Within DFT-HSE06, Ge on Si's site next to a vacancy of O in α-quartz SiO2 in P3221 (net spin 1 μB at charge +1 and 0 μB at charge 0, in a metastable form at charge +1) (remark: one charge is never the lowest (negative U)) is found to have a mass-weighted displacement ΔQ between the charge states (+1/0) of 3.66 amu^½ Å and a largest displacement of an atom between the charge states (+1/0) of 0.41 Å. The etch step HCl(g) → Cl (on 2 La) + H (on 1 OH) (HCl splitting its H-Cl bond, starting over La and O) on hydroxylated hexagonal La2O3(0001), with 10.0 OH per nm² (cell area 1.20 nm²) was studied in rev-vdW-DF2//r2SCAN+rVV10 (remark: not checked against measurements; other bonds change too; the surface has many forms, and lower ones may exist; the surface is metastable, as it has a lower form), where its energy of the same dissociation (from the separated reactants to its lowest product found, which may be bonded otherwise than in the equation) equals -2.04 eV. the Al(acac)(CH3)* → Al(CH3)* + acac* step on the aluminum-terminated Ni2Al3(10-11) surface (acac: acetylacetonate) was studied in optB88-vdW//rev-vdW-DF2 (remark: this method puts whole depositions too far uphill), where its reaction energy (each species adsorbed separately) equals 0.29 eV. Within CCSD(T)//ωB97X-D3(BJ), the gas-phase dissociative ionization e⁻ + BMe2(OSiMe3) → BMe2 + OSiMe3⁺ (rearranged) + 2 e⁻ (remark: not checked against measurements) is found to have a thermochemical threshold energy at 0 K of 12.51 eV.